{"formula": "NbP2", "sg": "C2/m", "xc": "r2SCAN", "K0 [GPa]": 160}
{"formula": "BeTe", "sg": "F4̄3m, #216", "experimental value": "bulk modulus 66.8 GPa", "xc": "r2SCAN+rVV10", "K0 [GPa]": 61}
{"formula": "Pd₃Ca₇O₁₂", "sg": "C2, #5", "xc": "r2SCAN", "K0 [GPa]": 118}
{"formula": "Li2PtIn", "sg": "F-43m", "xc": "PBEsol", "K0 [GPa]": 82}
{"formula": "Ni₁₃O₁₄", "sg": "R3̄, #148", "xc": "r2SCAN", "K0 [GPa]": 205}
{"formula": "Cu₂CaK₄O₄", "sg": "P4₁2₁2, #92", "xc": "r2SCAN+U", "K0 [GPa]": 34}
{"formula": "Co₄Mn₄SbAs₃", "sg": "P4̄3m, #215", "xc": "r2SCAN", "K0 [GPa]": 115}
{"formula": "RhSb3", "sg": "Im-3", "experimental value": "bulk modulus 95 GPa (skutterudite, powder, 298 K, Birch fit below 10 GPa, B0' fixed at 6, high-pressure XRD)", "xc": "r2SCAN", "K0 [GPa]": 97}